First-principles data

## C3Fe2U2 [C2/m, monoclinic], (31-1) surface plane
r2SCAN results
work function φ: 3.07 eV

## L10 InMg, (110) surface plane
r2SCAN results
work function φ: 3.97 eV

## Ti4SiN3 [P-3m1], (10-16) surface
r2SCAN results
work function φ: 3.18 eV

## CV2 [Pnma, orthorhombic], (001) surface plane
r2SCAN results
work function φ: 3.82 eV

## Co4Pt [I4/m, tetragonal], (231) surface plane
r2SCAN results
work function φ: 4.65 eV

## MnP-type WP [Pnma], (011) surface
r2SCAN results
work function φ: 5.02 eV

## P3STh2 [Pmma, orthorhombic], (001) surface plane
r2SCAN+rVV10 results
work function φ: 4.44 eV

## Bi2Ga5 [R-3m, rhombohedral], (0001) surface plane
r2SCAN+D4 results
work function φ: 4.06 eV

## B2IrTa2 [P4/mbm, tetragonal], (111) surface plane
r2SCAN results
work function φ: 4.55 eV

## Ni3Pt7 [C2/m, monoclinic], (510) surface plane
r2SCAN results
work function φ: 5.29 eV

## Sb3Te2 [R-3m], (01-15) surface
r2SCAN+rVV10 results
work function φ: 4.63 eV

## GeIr3Te [P4/nmm, tetragonal], (001) surface plane
r2SCAN+rVV10 results
work function φ: 4.09 eV

## WTc4Si3 [I4/mcm], (111) surface
r2SCAN results
work function φ: 4.56 eV

## CoGe2 [Fm-3m, cubic], (111) surface plane, non-spin-polarized
r2SCAN results
work function φ: 4.89 eV

## AgCs3 [Cmcm, orthorhombic], (110) surface plane
r2SCAN results
work function φ: 1.95 eV

## Nb6Bi [P4/nmm], (001) surface
r2SCAN results
work function φ: 4.05 eV